Calculated properties

amorphous In-Ga-Zn oxide (In:Ga:Zn = 3:2:1), Ga atom (bonded to 5 O at 1.84 to 2.35 Å), defect-free, quenched sample 4 by r²SCAN with semicore states (remark: such values missed their lab check; a learned potential made the glass) -> NQCC C_Q for Ga-71 25.2 MHz
a-GaZnO (Ga:Zn = 5:1), Ga atom (bonded to 4 O at 1.80 to 1.91 Å), pristine structure from quench run 6 by r²SCAN with semicore states (remark: such values missed their lab check; a learned potential made the glass) -> NQCC C_Q for Ga-71 -10.5 MHz
a-GaZnO (Ga:Zn = 1:1), Ga atom (bonded to 4 O; 3.86 Å from the defect) at an O vacancy holding two H (charge 0; as two H on metals; the missing O was bonded to 2 Ga and 1 Zn; nearest metals Ga at 1.8 Å, Zn at 2.0 Å, Zn at 3.0 Å, Zn at 3.1 Å and Ga at 3.2 Å) by LAK on r²SCAN geometries (remark: such values missed their lab check; a learned potential made the glass; includes a lasting rearrangement of the glass) -> NQCC C_Q for Ga-71 5.3 MHz
amorphous indium gallium zinc oxide with an atomic ratio of In:Ga:Zn = 1:3:6, Ga atom (bonded to 4 O at 1.82 to 1.87 Å) (the lower in coupling of 2 such), pristine structure from quench run 8 by r²SCAN with semicore states (remark: such values missed their lab check; a learned potential made the glass) -> NQCC C_Q for Ga-71 11.3 MHz
amorphous indium gallium zinc oxide with an atomic ratio of In:Ga:Zn = 2:3:1, Ga atom (bonded to 5 O; 3.68 Å from the defect) at an O vacancy holding one H (charge +1; as H on metal; the missing O was bonded to 1 In, 2 Ga and 1 Zn; nearest metals Ga at 2.0 Å, Zn at 2.1 Å, In at 2.3 Å, Ga at 2.4 Å and Ga at 3.4 Å) by LAK on r²SCAN geometries (remark: such values missed their lab check; a learned potential made the glass; includes a lasting rearrangement of the glass) -> NQCC C_Q for Ga-71 12.1 MHz
a-InGaO (In:Ga = 1:2), Ga atom (with a share of the trapped electrons; neighbours O at 1.88, 1.88 and 1.93 Å; nearest metal Ga at 2.78 Å; 1.5 Å from the defect) at an O vacancy (charge 0; the missing O was bonded to 2 In and 2 Ga; nearest metals Ga at 1.5 Å, In at 1.8 Å, In at 2.2 Å, Ga at 2.5 Å and Ga at 3.7 Å) by HSE06 on r²SCAN geometries (remark: such values missed their lab check; a learned potential made the glass) -> NQCC C_Q for Ga-71 23.5 MHz, ηQ 0.39
amorphous Ga2O3, Ga atom (bonded to 4 O; 3.34 Å from the defect) at an O vacancy holding two H (charge 0; as two H on metals; the missing O was bonded to 3 Ga; nearest metals Ga at 1.6 Å, Ga at 2.0 Å, Ga at 2.1 Å, Ga at 3.0 Å and Ga at 3.6 Å) by LAK on r²SCAN geometries (remark: such values missed their lab check; a learned potential made the glass) -> NQCC C_Q for Ga-71 -20.1 MHz
a-InGaO (In:Ga = 2:1), Ga atom (bonded to 5 O; 3.04 Å from the defect) at interstitial H (charge -1; as H on metal; nearest metals Ga at 1.7 Å, In at 1.9 Å, Ga at 3.0 Å, In at 3.2 Å and In at 3.4 Å) by HSE06 on r²SCAN geometries (remark: such values missed their lab check; a learned potential made the glass; the structure isn't a minimum in HSE06; usually not the lowest form at this charge) -> NQCC C_Q for Ga-71 -22.6 MHz
amorphous Ga-Zn oxide (Ga:Zn = 2:1), Ga atom (bonded to 4 O; 1.71 Å from the defect) at an O vacancy (charge +2; the missing O was bonded to 3 Ga; nearest metals Ga at 1.7 Å, Ga at 1.9 Å, Ga at 2.5 Å, Ga at 3.3 Å and Zn at 3.3 Å) by LAK on r²SCAN geometries (remark: such values missed their lab check; a learned potential made the glass; includes a lasting rearrangement of the glass) -> NQCC C_Q for Ga-71 17.2 MHz
amorphous In-Ga-Zn oxide (In:Ga:Zn = 1:1:2), Ga atom (neighbours O at 1.79, 1.85, 1.86 and 1.90 Å; nearest metal In at 2.99 Å; 2.53 Å from the defect) at interstitial H (charge +1; as a hydroxyl; nearest metals Ga at 2.5 Å, In at 2.7 Å, Zn at 2.7 Å, Zn at 2.7 Å and Zn at 2.9 Å) by r²SCAN (remark: such values missed their lab check; a learned potential made the glass) -> NQCC C_Q for Ga-71 -24.5 MHz, ηQ 0.64
a-InGaO (In:Ga = 1:5), Ga atom (bonded to 5 O; 3.51 Å from the defect) at an O vacancy with one H 4.1 Å away (charge +1; as H on metal; the missing O was bonded to 3 Ga; the metals nearest to the vacant site are Ga at 2.2 Å, Ga at 2.6 Å, Ga at 2.9 Å, Ga at 3.1 Å and Ga at 3.1 Å) by HSE06 on r²SCAN geometries (remark: such values missed their lab check; a learned potential made the glass) -> NQCC C_Q for Ga-71 -15.0 MHz
a-InGaO (In:Ga = 1:1), Ga atom (bonded to 4 O; 3.85 Å from the defect) at an O vacancy holding one H (charge +1; as H on metal; the missing O was bonded to 3 In and 1 Ga; nearest metals Ga at 1.9 Å, In at 2.3 Å, In at 2.6 Å, In at 2.7 Å and Ga at 3.6 Å) by HSE06 on r²SCAN geometries (remark: such values missed their lab check; a learned potential made the glass) -> NQCC C_Q for Ga-71 11.8 MHz
a-GaZnO (Ga:Zn = 1:5), Ga atom (bonded to 4 O; 3.87 Å from the defect) at an O vacancy holding one H (charge +1; as H on metal; the missing O was bonded to 1 Ga and 2 Zn; nearest metals Zn at 1.7 Å, Zn at 1.9 Å, Ga at 2.4 Å, Zn at 2.8 Å and Zn at 2.8 Å) by r²SCAN (remark: such values missed their lab check; a learned potential made the glass) -> NQCC C_Q for Ga-71 7.0 MHz, ηQ 0.48
amorphous indium gallium zinc oxide with an atomic ratio of In:Ga:Zn = 1:2:1, Ga atom (bonded to 4 O; 3.27 Å from the defect) at interstitial H (charge -1; as a hydroxyl; nearest metals Ga at 2.5 Å, In at 2.7 Å, In at 3.0 Å, Ga at 3.1 Å and Zn at 3.1 Å) by HSE06 on r²SCAN geometries (remark: such values missed their lab check; a learned potential made the glass; it may ionize in a larger cell; metals trap two of the electrons, and in HSE06 such forms are almost never as stable as charge +1; the sign means little, as η is near 1) -> NQCC C_Q for Ga-71 -11.1 MHz